DFT results

According to r2SCAN+rVV10, AlBSF₄ [Fmmm] has a net magnetization of 0.0 Bohr magnetons per atom.
According to r2SCAN, KCaLaGd₂Y₂O₅Cl₆ [Cm] has a calculated density of 3.90 g/cm3, a ΔE vs. competing phases of 77 meV/atom and a cohesive energy per atom of 5.58 eV/atom.
At the r2SCAN+rVV10 level, a (0001) slab of NiCoMnMo₄B₇N₇SeS₇Br₃Cl₃ [P-3] shows an IP of 6.0 eV.
According to r2SCAN+rVV10, Cs₂SrSnI₆ [P2₁/c] has a calculated min. direct gap of 3.20 eV.